Si$_{3}$Se$_{2}$S$_{4}$ (Fdd2) / r2SCAN+rVV10 / ΔH$_{f}$ -0.65 eV per atom